crystal & space group & case & method & result \\
\hline
CdZr6N4 & Cmcm & - & DFT (r2SCAN) & bulk modulus B 185 GPa \\
CaNbO$_4$ & P$\bar{1}$, #2 & (110) surface & DFT (r2SCAN) & surface formation energy 0.6 J/m^2 \\
Rh$_3$Pt & I4/mmm, #139 & (213) surface & DFT (r2SCAN) & surface formation energy 2.4 J/m^2 \\
VW$_2$MnB$_4$ & Pmm2, #25 & - & DFT (r2SCAN) & magnetic moment 0.3 μB/atom \\
In$_3$AlAs$_4$ & P$\bar{4}$3m, #215 & - & r2SCAN+rVV10 & mass per unit volume 5.23 g/cm^3; decomposition energy (negative if stable) 8 meV atom⁻¹; E$_{coh}$ per atom 3.41 eV per atom \\
W$_{54}$C & P4/mmm, #123 & non-spin-polarized & DFT (r2SCAN) & ΔE$_f$ 0.0 eV per atom \\
Th$_2$Zr$_2$N$_3$ & C2/m, #12 & - & DFT (r2SCAN) & ΔE$_f$ -1.5 eV per atom \\
In$_2$(CN$_2$)$_3$ & R$\bar{3}$c, #167 & - & a fit to the RPA's screening (on r2SCAN's bands) & range-separation parameter μ 1.30 Å⁻¹ \\
AgIn$_2$PSe$_2$ & I$\bar{4}$m2, #119 & - & hybrid DFT (HSE06) & calculated band-gap energy 0.9 eV \\
Hf$_2$Ni$_2$Pd & I4/mmm, #139 & (110) surface, non-spin-polarized & DFT (r2SCAN) & electron work function 4.1 eV \\
2H-barium nickel trioxide & P6$_3$/mmc, #194 & - & r2SCAN+U & magnetic moment 0.0 μB/atom \\
Al2V4O9 & C2/c & (112) surface & r2SCAN+U & E$_{ads}$(H) on an anion -0.10 eV \\